Simulation summary

- C6H3I2NSe3 (P-1), -1.5% uniaxial strain along [010]: r²SCAN+D3(BJ) unit-cell edge length a 7.280 angstrom, lattice constant b 7.988 angstrom, unit cell dimension c 10.03 angstrom, density 3.551 g/cm^3, ⟨d_NN⟩ 1.484 angstrom, minimum first-shell distance around I 2.106 angstrom
- TlFeRuTa (F-43m): N12 C44 91.40 GPa, ν_VRH 0.321, v_L (polycrystal) 4.747 km s⁻¹, v_t (polycrystal) 2.437 km s⁻¹, Debye temperature from elastic constants 327.5 K